DFT results

Formula; Symmetry; Case; Functional; Result
Cu2CdSiS4(100) surface; I-42m, tetragonal; 13.5 Å thick film; PBEsol; ionization energy 5.84 eV
RbCdBiBr5Cl; P1; -; HSE06; mean atomic volume 38.7 Å³ per atom